TiTa₃Co₈ (space group P4̄m2, tetragonal), on the lattice of TiMo3Co8 / PBEsol / net magnetic moment μ: 0.19 μB/atom